Computed values

MgHfN2 (space group I41/amd, No. 141) by DFT-HSE06 → lattice constant a 4.397 Å, lattice constant c 9.122 Å
Y4SiAs2Se (space group I-4m2), Sb substituting for As (site 2 of 2), 1 in 8 by DFT-r2SCAN → lattice constant a 5.845 Å, lattice constant c 11.70 Å, mean distance from the doped site to its 6 nearest neighbours 2.987 Å, change in volume per atom 1.343 %